Computed values

Formula & System & Theory & Remark & Energy to transfer that N atom into the electrode [eV] \\
\hline
zero-bias junction of w-AlN(0001) with O-terminated RuO$_{2}$(101) on both sides & 8 cation planes thick, rutile RuO2 strained to fit the film, single domain, polarized from bottom to top, with one N moved from the film's outermost layer into the electrode at the bottom interface, one per 50 Å², neutral cell & PBEsol on r2SCAN+rVV10 geometries & not checked against measurements; an electrode reconstructed; the vacancy moved or changed its form; the defect may be spread over several sites & -1.30 \\